First-principles data

## bcc Mo Σ3 (112)[1-10] symmetric tilt grain boundary containing P solute, substitutional at a Mo site 1.4 Å from the GB plane, one solute per 0.73 nm²
r²SCAN results
remark: this method missed its lab check
E_seg relative to a substitutional site in bulk Mo (negative if bound): -0.47 eV